DFT results

r2SCAN+rVV10 run on PbSHBr (space group #12) finished: calculated SOC-corrected minimum direct gap = 2.33 eV
r2SCAN+rVV10 run on Cu2BaTe2 (space group #70) finished: calculated SOC-corrected minimum direct gap = 0.84 eV
r2SCAN+rVV10 run on PbCl6F2 (space group #2) finished: calculated SOC-corrected minimum direct gap = 1.40 eV
r2SCAN+rVV10 run on C13H16N4PtS4 (space group #2) finished: calculated SOC-corrected minimum direct gap = 0.22 eV
r2SCAN+rVV10 run on Pb2BaGeCl8 (space group #10) finished: calculated SOC-corrected minimum direct gap = 3.25 eV
r2SCAN+rVV10 run on aurous chloride (space group #141) finished: calculated SOC-corrected minimum direct gap = 1.38 eV
r2SCAN+rVV10 run on HgCa3I8 (space group #166) finished: calculated SOC-corrected minimum direct gap = 1.18 eV
r2SCAN+rVV10 run on MgCsSbTe3 (space group #36) finished: calculated SOC-corrected minimum direct gap = 0.81 eV
r2SCAN+rVV10 run on YNa2SbTe4 (space group #10) finished: calculated SOC-corrected minimum direct gap = 1.30 eV
r2SCAN+rVV10 run on Tl2AuAsSe4 (space group C2) finished: calculated SOC-corrected minimum direct gap = 0.97 eV
r2SCAN+rVV10 run on C6H16I4N2Pb (space group P21/c) finished: calculated SOC-corrected minimum direct gap = 1.73 eV
r2SCAN+rVV10 run on Hg2Sb3Cl (space group C2/c) finished: calculated SOC-corrected minimum direct gap = 1.23 eV
r²SCAN run on Ba4Pd3ThO12 (space group R-3m) finished: calculated SOC-corrected minimum direct gap = 2.21 eV
r2SCAN+rVV10 run on Sn2In2CsCl7 (space group #44) finished: calculated SOC-corrected minimum direct gap = 1.73 eV
r²SCAN run on Sb2H3P3O9 (space group #2) finished: calculated SOC-corrected minimum direct gap = 4.50 eV
r²SCAN run on Ag2AcBS4 (space group #23) finished: calculated SOC-corrected minimum direct gap = 1.02 eV